Computed values

Compound, System, Method, Remark, Result
the gas-phase abstraction Al(CH3)3 + CF3 → Al(CH2)(CH3)2 + CHF3, -, PBE0-D3(BJ)//ωB97X-D3(BJ), -, enthalpy of reaction at 298 K -26.0 kJ mol⁻¹
homogeneous gas reaction BCl3 + GeH3 → BCl2 + GeH3Cl (abstraction route), -, PBE0-D3(BJ)//ωB97X-D3(BJ), -, enthalpy of reaction at 298 K 85.3 kJ mol⁻¹
"gas-phase reaction of the precursor Rh(C2H4)(acac) with the co-reactant HF, giving RhH(C2H4)(acac)F by oxidative addition", acac: acetylacetonate, PW6B95-D3(BJ)//ωB97X-D3(BJ), "the same calculation in ωB97M-V missed its lab check on transition metals' reaction enthalpies; a species has a lower, rearranged form", enthalpy of reaction at 298 K -44.3 kJ mol⁻¹
gas-phase protolysis Hf(N(CH3)2)3Cp + HI → Hf(N(CH3)2)3I + CpH, -, PW6B95-D3(BJ)//ωB97X-D3(BJ), the same calculation in ωB97M-V missed its lab check on transition metals' reaction enthalpies, enthalpy of reaction at 298 K -25.6 kJ mol⁻¹
gas-phase oxidative addition Cu(hfac) + HI → CuH(hfac)I, hfac: hexafluoroacetylacetonate, ωB97M-V//ωB97X-D3(BJ), "this method missed its lab check on transition metals' reaction enthalpies; a species has a lower, rearranged form; a species is a high-lying triplet, not what would really form", "enthalpy of reaction at 298 K 129.0 kJ mol⁻¹; reaction Gibbs free energy (T = 100 °C, p = 1 bar) 172.4 kJ mol⁻¹; reaction Gibbs free energy (T = 200 °C, p = 1 bar) 184.9 kJ mol⁻¹; reaction Gibbs free energy (T = 300 °C, p = 1 bar) 197.4 kJ mol⁻¹; reaction Gibbs free energy (T = 400 °C, p = 1 bar) 209.9 kJ mol⁻¹"